wurtzite AlN with 33.3% Y on the cation sublattice, zero external stress, single Al32Y16N48 SQS cell, concerted ferroelectric switching via layered hexagonal geometry by DFT (LDA) (remark: the same calculation in r2SCAN+rVV10 missed its lab check; real films switch at far lower fields) → theoretical intrinsic coercivity from the steepest slope of the polarization-reversal path, forward 19.8 MV/cm, backward intrinsic coercive field (maximum-slope estimate from the switching path) 21.2 MV/cm
noncentrosymmetric orthorhombic Pca2₁ polymorph of HfO2, -1% biaxially strained (111) film, homogeneous polarization reversal by polar/spacer layer interchange by DFT (LDA) (remark: the same calculation in r2SCAN+rVV10 missed its lab check; another path to the same state is lower; real films switch at far lower fields) → theoretical intrinsic coercivity from the steepest slope of the polarization-reversal path, forward 16.9 MV/cm, backward intrinsic coercive field (maximum-slope estimate from the switching path) 17.3 MV/cm
Hf0.5Zr0.5O2:Mg (Pca2₁, 6.25% cation-site substitution, 3.12% of O sites vacant for charge balance), zero stress, single Hf15Zr15Mg2O62 SQS, homogeneous polarization switching via Pbcm, O ions crossing the cation planes by DFT (LDA) (remark: the same calculation in r2SCAN+rVV10 missed its lab check; real films switch at far lower fields) → theoretical intrinsic coercivity from the steepest slope of the polarization-reversal path, forward 22.0 MV/cm, backward intrinsic coercive field (maximum-slope estimate from the switching path) 14.9 MV/cm
polar orthorhombic (Pca21) HfO2 with Mg on 3.12% of the cation sites and compensating vacancies on 1.56% of the O sites, (111) film at +1% biaxial strain, one quasi-random Hf31MgO63 cell, uniform polarization reversal through the tetragonal structure by r2SCAN+rVV10 (remark: this method missed its lab check; the tetragonal structure is distorted; real films switch at far lower fields) → theoretical intrinsic coercivity from the steepest slope of the polarization-reversal path, forward 16.4 MV/cm, backward intrinsic coercive field (maximum-slope estimate from the switching path) 14.0 MV/cm
wurtzite AlN with Sc on 41.7% of the cation sites, (0001) film at +2% biaxial strain, one quasi-random Al28Sc20N48 cell, uniform polarization reversal through the layered hexagonal structure by r2SCAN+rVV10 (remark: this method missed its lab check; real films switch at far lower fields) → theoretical intrinsic coercivity from the steepest slope of the polarization-reversal path, forward 9.1 MV/cm, backward intrinsic coercive field (maximum-slope estimate from the switching path) 9.3 MV/cm
Hf0.5Zr0.5O2:Y (Pca2₁, 6.25% cation-site substitution, 1.56% of O sites vacant for charge balance), ε = -3% (biaxial), (111) film, Hf15Zr15Y2O63 SQS supercell, uniform P reversal along the tetragonal-mediated path by DFT (LDA) (remark: the same calculation in r2SCAN+rVV10 missed its lab check; real films switch at far lower fields) → theoretical intrinsic coercivity from the steepest slope of the polarization-reversal path, forward 9.2 MV/cm, backward intrinsic coercive field (maximum-slope estimate from the switching path) 11.1 MV/cm
Hf0.5Zr0.5O2:Gd (Pca2₁, 6.25% cation-site substitution, 1.56% of O sites vacant for charge balance), ε = -1% (biaxial), (111) film, Hf15Zr15Gd2O63 SQS supercell, uniform P reversal, spacer and polar layers trading places by DFT (LDA) (remark: the same calculation in r2SCAN+rVV10 missed its lab check; real films switch at far lower fields) → theoretical intrinsic coercivity from the steepest slope of the polarization-reversal path, forward 9.4 MV/cm, backward intrinsic coercive field (maximum-slope estimate from the switching path) 6.9 MV/cm
wurtzite Al0.83Sc0.17N with 33.3% Ga on the cation sublattice, zero external stress, single Al24Ga16Sc8N48 SQS cell, concerted ferroelectric switching via layered hexagonal geometry by DFT-r2SCAN (remark: the same calculation in r2SCAN+rVV10 missed its lab check; real films switch at far lower fields) → theoretical intrinsic coercivity from the steepest slope of the polarization-reversal path, forward 29.2 MV/cm, backward intrinsic coercive field (maximum-slope estimate from the switching path) 28.7 MV/cm
B-doped wurtzite AlN with B on 16.7% of cation sites, filling adjacent (0001) planes one after another, stress-free Al40B8N48 supercell, coherent polarization reversal via the layered hexagonal structure by DFT (LDA) (remark: the same calculation in r2SCAN+rVV10 missed its lab check; real films switch at far lower fields) → theoretical intrinsic coercivity from the steepest slope of the polarization-reversal path, forward 35.4 MV/cm, backward intrinsic coercive field (maximum-slope estimate from the switching path) 35.5 MV/cm
w-Al0.67Sc0.33N:(Mg,O) with Mg substituting 4.17% of cations and O substituting 4.17% of anions, zero external stress, single Al30Sc16Mg2N46O2 SQS cell, concerted ferroelectric switching via layered hexagonal geometry by DFT (LDA) (remark: the same calculation in r2SCAN+rVV10 missed its lab check; real films switch at far lower fields) → theoretical intrinsic coercivity from the steepest slope of the polarization-reversal path, forward 6.3 MV/cm, backward intrinsic coercive field (maximum-slope estimate from the switching path) 6.4 MV/cm
wurtzite Al0.75Sc0.25N with Ga on 16.7% of the cation sites, stress-free, one quasi-random Al28Sc12Ga8N48 cell, uniform polarization reversal through the layered hexagonal structure by DFT (LDA) (remark: the same calculation in r2SCAN+rVV10 missed its lab check; real films switch at far lower fields) → theoretical intrinsic coercivity from the steepest slope of the polarization-reversal path, forward 17.2 MV/cm, backward intrinsic coercive field (maximum-slope estimate from the switching path) 16.8 MV/cm
polar o-ZrO2 with 6.25% of the cations replaced by Ge, ε = -1% (biaxial), (111) film, Zr30Ge2O64 SQS supercell, uniform P reversal, spacer and polar layers trading places by DFT-PBEsol (remark: the same calculation in r2SCAN+rVV10 missed its lab check; real films switch at far lower fields) → theoretical intrinsic coercivity from the steepest slope of the polarization-reversal path, forward 5.5 MV/cm, backward intrinsic coercive field (maximum-slope estimate from the switching path) 5.5 MV/cm